At the r2SCAN level, Sc2Rh5Ge (Pbam) shows an electrons per atom (filled shells, Sc 3d) of 1.8, a band centre from the Fermi level (filled shells, Sc 3d) of -2.53 eV, an electrons per atom (filled shells, Rh 4d) of 8.4, a band centre from the Fermi level (filled shells, Rh 4d) of -2.44 eV, an electrons per atom (filled shells, Ge 4s) of 1.3 and a band centre from the Fermi level (filled shells, Ge 4s) of -9.55 eV.
At the r2SCAN+U level, Na6Fe2C4O16S (No. 70) shows an electrons per atom (filled shells, O 2p) of 4.9 and a band centre from the valence band top (filled shells, O 2p) of -4.53 eV.
According to r2SCAN, Mo6V3Ta (No. 2) has an electrons per atom (filled shells, Ta 5d) of 4.0, a band centre from the Fermi level (filled shells, Ta 5d) of -2.18 eV, an electrons per atom (filled shells, V 3d) of 3.9, a band centre from the Fermi level (filled shells, V 3d) of -1.54 eV, an electrons per atom (filled shells, Mo 4d) of 5.2 and a band centre from the Fermi level (filled shells, Mo 4d) of -2.49 eV.
According to r2SCAN, TiVGeC (P-6m2) has an electrons per atom (filled shells, Ti 3d) of 2.9, a band centre from the Fermi level (filled shells, Ti 3d) of -2.77 eV, an electrons per atom (filled shells, V 3d) of 3.9, a band centre from the Fermi level (filled shells, V 3d) of -2.64 eV, an electrons per atom (filled shells, Ge 4s) of 1.5 and a band centre from the Fermi level (filled shells, Ge 4s) of -8.94 eV.
According to r2SCAN, Ga4InIr3Sr2 (No. 115) has an electrons per atom (filled shells, Ga 4s) of 1.2, a band centre from the Fermi level (filled shells, Ga 4s) of -6.78 eV, an electrons per atom (filled shells, Ga 4p) of 2.2 and a band centre from the Fermi level (filled shells, Ga 4p) of -3.26 eV.
According to r2SCAN, K3Cu8Te2S4 (C2/m) has an electrons per atom (filled shells, K 3p) of 6.0, a band centre from the Fermi level (filled shells, K 3p) of -14.67 eV, an electrons per atom (filled shells, Cu 3d) of 9.8, a band centre from the Fermi level (filled shells, Cu 3d) of -2.59 eV, an electrons per atom (filled shells, Te 5s) of 1.8 and a band centre from the Fermi level (filled shells, Te 5s) of -11.91 eV.
According to r2SCAN, GaRhY2 (No. 11) has an electrons per atom (filled shells, Ga 4p) of 2.3 and a band centre from the Fermi level (filled shells, Ga 4p) of -2.02 eV.
At the r2SCAN level, CoMn5 (No. 65) shows an electrons per atom (filled shells, Mn 3d) of 5.6, a band centre from the Fermi level (filled shells, Mn 3d) of -3.37 eV, an electrons per atom (filled shells, Co 3d) of 7.8 and a band centre from the Fermi level (filled shells, Co 3d) of -2.30 eV.
According to r2SCAN, Y4Sc3Rh2 (C2/m) has an electrons per atom (filled shells, Y 4d) of 2.1, a band centre from the Fermi level (filled shells, Y 4d) of -1.40 eV, an electrons per atom (filled shells, Sc 3d) of 1.7, a band centre from the Fermi level (filled shells, Sc 3d) of -1.54 eV, an electrons per atom (filled shells, Rh 4d) of 8.5 and a band centre from the Fermi level (filled shells, Rh 4d) of -2.91 eV.
According to r2SCAN+rVV10, VBaNa2Se4 (No. 121) has an electrons per atom (filled shells, Ba 5p) of 6.0, a band centre from the Fermi level (filled shells, Ba 5p) of -13.52 eV, an electrons per atom (filled shells, V 3d) of 3.6, a band centre from the Fermi level (filled shells, V 3d) of -2.56 eV, an electrons per atom (filled shells, Se 4p) of 5.0 and a band centre from the Fermi level (filled shells, Se 4p) of -2.61 eV.
At the r2SCAN level, InRhY (No. 189) shows an electrons per atom (filled shells, Y 4d) of 2.0, a band centre from the Fermi level (filled shells, Y 4d) of -2.31 eV, an electrons per atom (filled shells, Rh 4d) of 8.5, a band centre from the Fermi level (filled shells, Rh 4d) of -2.22 eV, an electrons per atom (filled shells, In 5s) of 1.1 and a band centre from the Fermi level (filled shells, In 5s) of -5.99 eV.
At the r2SCAN+rVV10 level, K3Na2LiI6 (C2/m) shows an electrons per atom (filled shells, K 3p) of 6.0, a band centre from the valence band top (filled shells, K 3p) of -12.45 eV, an electrons per atom (filled shells, I 5p) of 5.7 and a band centre from the valence band top (filled shells, I 5p) of -0.83 eV.
At the r2SCAN level, PdFeV2 (No. 123) shows an electrons per atom (filled shells, V 3d) of 3.9, a band centre from the Fermi level (filled shells, V 3d) of -1.95 eV, an electrons per atom (filled shells, Fe 3d) of 6.8, a band centre from the Fermi level (filled shells, Fe 3d) of -2.35 eV, an electrons per atom (filled shells, Pd 4d) of 9.2 and a band centre from the Fermi level (filled shells, Pd 4d) of -3.89 eV.
According to r2SCAN, Rh5Ni12Fe (No. 65) has an electrons per atom (filled shells, Fe 3d) of 6.5, a band centre from the Fermi level (filled shells, Fe 3d) of -3.49 eV, an electrons per atom (filled shells, Ni 3d) of 8.8, a band centre from the Fermi level (filled shells, Ni 3d) of -2.27 eV, an electrons per atom (filled shells, Rh 4d) of 8.3 and a band centre from the Fermi level (filled shells, Rh 4d) of -3.13 eV.
According to r2SCAN, Ir3Ge2 (No. 63) has an electrons per atom (filled shells, Ir 5d) of 8.0, a band centre from the Fermi level (filled shells, Ir 5d) of -3.40 eV, an electrons per atom (filled shells, Ge 4s) of 1.4, a band centre from the Fermi level (filled shells, Ge 4s) of -10.31 eV, an electrons per atom (filled shells, Ge 4p) of 2.8 and a band centre from the Fermi level (filled shells, Ge 4p) of -5.13 eV.
According to r2SCAN+rVV10, Bi3AgSe5 (No. 12) has an electrons per atom (filled shells, Ag 4d) of 9.8, a band centre from the valence band top (filled shells, Ag 4d) of -3.55 eV, an electrons per atom (filled shells, Bi 6s) of 2.0, a band centre from the valence band top (filled shells, Bi 6s) of -10.76 eV, an electrons per atom (filled shells, Bi 6p) of 2.3 and an electrons per atom (filled shells, Se 4p) of 4.6.
According to r2SCAN, SnCrSe3 (No. 148) has an electrons per atom (filled shells, Cr 3d) of 4.8, a band centre from the Fermi level (filled shells, Cr 3d) of -2.55 eV, an electrons per atom (filled shells, Sn 5s) of 1.7, a band centre from the Fermi level (filled shells, Sn 5s) of -6.51 eV, an electrons per atom (filled shells, Sn 5p) of 1.8 and an electrons per atom (filled shells, Se 4p) of 4.5.
At the r2SCAN level, RbAsIF3 (P-1) shows an electrons per atom (filled shells, Rb 4p) of 6.0, a band centre from the valence band top (filled shells, Rb 4p) of -9.76 eV, an electrons per atom (filled shells, As 4s) of 1.6, a band centre from the valence band top (filled shells, As 4s) of -8.34 eV, an electrons per atom (filled shells, As 4p) of 1.5 and a band centre from the valence band top (filled shells, As 4p) of -5.38 eV.
According to r2SCAN+U, NiNaP3O9 (No. 146) has an electrons per atom (filled shells, Ni 3d) of 8.2, a band centre from the valence band top (filled shells, Ni 3d) of -1.62 eV, an electrons per atom (filled shells, P 3p) of 1.1, a band centre from the valence band top (filled shells, P 3p) of -5.78 eV, an electrons per atom (filled shells, O 2p) of 5.0 and a band centre from the valence band top (filled shells, O 2p) of -3.13 eV.
At the r2SCAN+U+rVV10 level, β-TiBr3 shows an electrons per atom (filled shells, Ti 3d) of 2.5, a band centre from the valence band top (filled shells, Ti 3d) of -2.38 eV, an electrons per atom (filled shells, Br 4p) of 5.4 and a band centre from the valence band top (filled shells, Br 4p) of -2.74 eV.
According to r2SCAN+U, GaMnYO5 (No. 55) has an electrons per atom (filled shells, Ga 4p) of 0.7, a band centre from the valence band top (filled shells, Ga 4p) of -3.49 eV, an electrons per atom (filled shells, O 2p) of 4.9 and a band centre from the valence band top (filled shells, O 2p) of -2.39 eV.
According to r2SCAN, TiHoSi (No. 129) has an electrons per atom (filled shells, Ho 5d) of 2.1, a band centre from the Fermi level (filled shells, Ho 5d) of -1.86 eV, an electrons per atom (filled shells, Ti 3d) of 2.9, a band centre from the Fermi level (filled shells, Ti 3d) of -1.36 eV, an electrons per atom (filled shells, Si 3p) of 3.3 and a band centre from the Fermi level (filled shells, Si 3p) of -2.36 eV.
At the r2SCAN level, Sn2Ga2Ba (No. 139) shows an electrons per atom (filled shells, Ba 5p) of 6.0, a band centre from the Fermi level (filled shells, Ba 5p) of -14.31 eV, an electrons per atom (filled shells, Ga 4s) of 1.2, a band centre from the Fermi level (filled shells, Ga 4s) of -6.76 eV, an electrons per atom (filled shells, Ga 4p) of 2.3 and a band centre from the Fermi level (filled shells, Ga 4p) of -3.56 eV.
According to r2SCAN, Ni3CoSc2Si4 (No. 115) has an electrons per atom (filled shells, Si 3p) of 3.1 and a band centre from the Fermi level (filled shells, Si 3p) of -4.01 eV.
According to r2SCAN, PdIrSc2 (No. 123) has an electrons per atom (filled shells, Sc 3d) of 1.8, a band centre from the Fermi level (filled shells, Sc 3d) of -2.94 eV, an electrons per atom (filled shells, Ir 5d) of 8.1, a band centre from the Fermi level (filled shells, Ir 5d) of -3.30 eV, an electrons per atom (filled shells, Pd 4d) of 9.3 and a band centre from the Fermi level (filled shells, Pd 4d) of -3.71 eV.
At the r2SCAN level, Ca4Th3UN8 (R-3m) shows an electrons per atom (filled shells, U 5f) of 2.7, a band centre from the Fermi level (filled shells, U 5f) of -1.94 eV, an electrons per atom (filled shells, N 2p) of 4.2 and a band centre from the Fermi level (filled shells, N 2p) of -3.28 eV.
According to r2SCAN+rVV10, Cu2NiGeTe4 (I-42m) has an electrons per atom (filled shells, Ge 4p) of 2.4, an electrons per atom (filled shells, Te 5s) of 1.8, a band centre from the Fermi level (filled shells, Te 5s) of -11.79 eV, an electrons per atom (filled shells, Te 5p) of 4.4 and a band centre from the Fermi level (filled shells, Te 5p) of -3.42 eV.
At the r2SCAN level, Ir4CoY2P3 (No. 115) shows an electrons per atom (filled shells, Y 4d) of 2.2, a band centre from the Fermi level (filled shells, Y 4d) of -3.32 eV, an electrons per atom (filled shells, Co 3d) of 7.7, a band centre from the Fermi level (filled shells, Co 3d) of -2.72 eV, an electrons per atom (filled shells, Ir 5d) of 7.9 and a band centre from the Fermi level (filled shells, Ir 5d) of -3.91 eV.
At the r2SCAN+U level, Cu2AcLa3O8 (No. 99) shows an electrons per atom (filled shells, La 5d) of 1.2, a band centre from the valence band top (filled shells, La 5d) of -1.99 eV, an electrons per atom (filled shells, La 4f) of 0.2, a band centre from the valence band top (filled shells, La 4f) of -1.03 eV, an electrons per atom (filled shells, Cu 3d) of 9.3 and a band centre from the valence band top (filled shells, Cu 3d) of -3.91 eV.
At the r2SCAN+U level, YbCu3Mn4O12 (Im-3) shows an electrons per atom (filled shells, Mn 3d) of 4.8, a band centre from the Fermi level (filled shells, Mn 3d) of -5.04 eV, an electrons per atom (filled shells, O 2p) of 5.0 and a band centre from the Fermi level (filled shells, O 2p) of -4.21 eV.
At the r2SCAN level, PtPd8Sb2 (No. 71) shows an electrons per atom (filled shells, Pd 4d) of 9.4, a band centre from the Fermi level (filled shells, Pd 4d) of -2.89 eV, an electrons per atom (filled shells, Pt 5d) of 9.1, a band centre from the Fermi level (filled shells, Pt 5d) of -2.54 eV, an electrons per atom (filled shells, Sb 5s) of 1.5 and a band centre from the Fermi level (filled shells, Sb 5s) of -10.47 eV.
At the r2SCAN level, BaHf2CuAs4 (Cmcm) shows an electrons per atom (filled shells, Ba 5p) of 6.0, a band centre from the Fermi level (filled shells, Ba 5p) of -13.14 eV, an electrons per atom (filled shells, Hf 5d) of 2.8, an electrons per atom (filled shells, Cu 3d) of 9.7, a band centre from the Fermi level (filled shells, Cu 3d) of -3.13 eV and an electrons per atom (filled shells, As 4s) of 1.6.